DFT results

| Compound | Space group | Method | Wannier exciton Bohr radius aX [angstrom] | Wannier-Mott exciton binding energy [eV] |
|---|---|---|---|---|
| stannite Cu2ZnGeS4 | - | the Wannier-Mott model (on r2SCAN's masses and permittivity) | 33.6 | 0.027 |
| BaSnN2 | P6_3/mmc, no. 194 | the Wannier-Mott model (on r2SCAN's masses and permittivity) | 31.5 | 0.027 |
| roquesite (CuInS2) | - | the Wannier-Mott model (on r2SCAN's masses and permittivity) | 79.9 | 0.010 |
| HgBr | I4/mmm | the Wannier-Mott model (on r2SCAN's masses and permittivity) | 9.0 | 0.144 |
| Ca3C3Cl2 | Cmcm, no. 63 | the Wannier-Mott model (on r2SCAN's masses and permittivity) | 5.1 | 0.315 |
| CuI | Cmcm | the Wannier-Mott model (on r2SCAN's masses and permittivity) | 13.3 | 0.114 |
| Ag2Te | Cmcm, no. 63 | the Wannier-Mott model (on r2SCAN's masses and permittivity) | 36.3 | 0.023 |
| Zn2NCl | I-42d | the Wannier-Mott model (on r2SCAN's masses and permittivity) | 13.9 | 0.113 |